Formula	Symmetry	Case	Functional	Remark	Result
Hf2ZrVN4	Pmmm, #47	-	PBEsol+DMFT	-	largest lasting moment of a d shell in the paramagnet 2.191 μB; largest instantaneous moment of a d shell 2.556 μB
Ag2CdZn3Ga2S8	P1, #1	+3% strain applied along the [010] axis	HSE06	-	calculated smallest direct gap 2.636 eV
MoAu4	C2/m, #12	(010) biaxial strain, ε = +1%	PBEsol	-	net moment 0.0 μB/atom
TiNi6P	P4/mmm	-	SG4	-	density of states within about 0.2 eV of the Fermi level 0.540 states/eV per atom
AlBiO3	C2/m	-	HSE06	-	calculated band gap 3.5 eV
CaTaNO2	Imma, #74	-	mBJ	-	mean electron mass 0.38 m_e
RuCo2NiAl2	P3m1, #156	-	r²SCAN	doubtful	energy of formation -0.3 eV/atom
W4Te3Se5	Cm, #8	-	HSEsol	-	calculated band gap 1.3 eV
LiS (dilithium disulfide)	P63/mmc, #194	(0001) biaxial strain, ε = +3%	PBEsol	-	mean electron mass 0.64 m_e
GdH3	P63/mmc	-2% biaxial strain in the (0001) plane	PET-OMat-S (machine-learned potential)	-	energy relative to the unstrained cell 6.313 meV/atom; mean in-plane stress, positive in tension -5.246 GPa
Ba3SrMg4	P4/mmm, #123	+3% uniaxial deformation along [001], cell otherwise fixed	r²SCAN-L	-	density of states within about 0.2 eV of the Fermi level 0.936 states/eV per atom
ZrTi3S8	R-3m, #166	-	r²SCAN0	-	calculated band gap 1.6 eV
Au3Ni5	I-4m2, #119	-	TM	-	density of states within about 0.2 eV of the Fermi level 1.260 states/eV per atom; spin polarisation near the Fermi level -73.09 %; largest spin moment on one atom 0.581 μB
CrMo3C2N2	P3m1, #156	-	MACE-MPA-0 (machine-learned potential)	-	shear modulus (Hill average) 176.8 GPa; Young's modulus (Hill average) 462.1 GPa; elastic constant C11 618.6 GPa; elastic constant C12 261.2 GPa; elastic constant C13 271.8 GPa; elastic constant C33 759.7 GPa
Ni7Cu2	P-62m, #189	-	MACE-MPA-0 (machine-learned potential)	without LO-TO splitting	top optical phonon 276 cm-1
NaSeO4	P-1, #2	-	MACE-MPA-0 (machine-learned potential)	-	shear modulus (Hill average) 14.01 GPa; Young's modulus (Hill average) 36.00 GPa; Poisson's ratio (Hill average) 0.285; longitudinal speed of sound in a polycrystal 3.919 km/s; transverse speed of sound in a polycrystal 2.151 km/s; elastic Debye temperature 288.4 K
TiIrCuIn	F-43m, #216	-	PBEsol	-	volume 15 Å³/atom
Pb4CdS4Te	I4/m	+0.5% uniaxial strain along [100]	HSE06	-	volume 27 Å³/atom
Na2LiAu3C6	R32	-	PBEsol	-	onset of strong absorption (10 per μm) 2.416 eV; refractive index at 589 nm 2.722; refractive index at 193 nm 1.347; extinction coefficient at 193 nm 0.617
K6OSe2	P-3m1, #164	-	LAK	-	volume 29 Å³/atom
MgCd2ZnO4	Pmm2, #25	-	HSE06	-	calculated band gap 0.2 eV
C5H4Br2OS2	C2/c, #15	under an applied pressure of 3 GPa	r²SCAN+D3(BJ)	-	longest distance from S to its first shell of neighbours 1.762 Å; change in volume -13.76 %
In5Ga3Se7S	P3m1	at 2 GPa	HSE06+D3	-	calculated smallest direct gap 1.302 eV
CdSiAs2 (cadmium silicon diarsenide)	Amm2, #38	-	r²SCAN	-	density of states within about 0.4 eV of the Fermi level 0.238 states/eV per atom